Simulation summary

formula  system  theory  remark  log10(kf/s⁻¹) at 200 °C  log10(kf/s⁻¹) at 300 °C  log10(kf/s⁻¹) at 400 °C  log10 of the reverse rate coefficient in s⁻¹ per surface site at 300 °C, for unit coverages of the reacting species
reaction Al(Me-amd)(CH3)* → Al(CH3)* + Me-amd* on Ru(0001)  Me-amd: N,N'-dimethylacetamidinate  harmonic transition-state theory on rev-vdW-DF2  this method missed its lab check on barriers  9.3  10.1  10.6  9.2